DFT results

| Compound | Space group | Case | Functional | Volume [Å3/atom] |
|---|---|---|---|---|
| AsTe | P63/mmc | wurtzite input cell | PET-OMAD-S (machine-learned potential) | 31.1 |